Simulation summary

Q: What does DFT (r2SCAN) give for Ru at the Σ11 (113)[1-10] STGB in fcc Ir (sitting substitutionally on Ir positions, solute excess counted as 1.17 solute atoms per nm²) (remark: the solute's site lies off the boundary plane)?
A: The nearest-neighbor Ru-Ir distance (shortest) is 2.66 Å, the ruthenium solute charge by Bader partitioning is 0.38 e and the extra boundary-normal displacement of the grains compared with the clean boundary (positive = expansion) is -0.01 Å.